DFT results

B on Si's site next to a vacancy of O in HfSiO4 [I41/amd] (charge +1, atom: O with 1 B at 1.38 Å and 2 Hf at 2.21 to 2.40 Å, 1.4 Å from the defect) was studied in r2SCAN ΔSCF (remark: such values missed their lab check), where its core-level O 1s binding-energy shift (relative to the perfect crystal) equals 0.41 eV, its initial-state part of the O 1s shift (relative to the perfect crystal) equals 0.42 eV and its final-state (screening) part of the O 1s shift (relative to the perfect crystal) equals -0.01 eV.